| Compound | System | Theory | Remark | Infrared intensity (per cell, field normal to the surface) [km/mol] |
|---|---|---|---|---|
| otherwise H-saturated Si(110) surface | band of the antisymmetric deformation of SiH3 bonded to Si (2 modes per cell) at the reacting site after the step Si2H6(g) → Si2H5* + H* (at two bonded surface atoms (bare Ge and bare Ge)), computational cell 1.3 nm² in area | r2SCAN+rVV10 | not checked against measurements; this method's intensities are noisy on Si and Ge, and weak ones by twofold or more; the product may have lower forms | 49 |
| alpha-cristobalite SiO$_2$ (101) surface carrying 4.9 × 10¹⁴ single silanols/cm² | band of the antisymmetric C-H stretch of CH3 bonded to N (the higher in wavenumber of 2 such; one mode per cell) at the reacting site after the step O-Hf(C5H5)(NMe2)2* → O-HfH(C5H5)(NMe2)* + MeN=CH2 (earlier: HfCp(NMe2)3 binds at O-H and loses NMe2 as HNMe2), computational cell 1.6 nm² in area | PBEsol | not checked against measurements; the product may have lower forms | 6.8 |